First-principles data

Compound & Space group & Case & Theory & Remark & Result \\
\hline
ZnCdSn2O6 & R3 & - & PBEsol+D3 & - & m$_{h}$* (harmonic average over directions) 2.249 m₀; mixing energy relative to ZnSnO$_{3}$ and CdSnO$_{3}$ in the R3c structure 14.45 meV per atom \\
H6AsNO4 & I-42d & C substituting for N, 1 in 4 & HSE06 hybrid DFT & doubtful: it includes the strain energy of another functional's geometry & energy of substitution 4.78 eV \\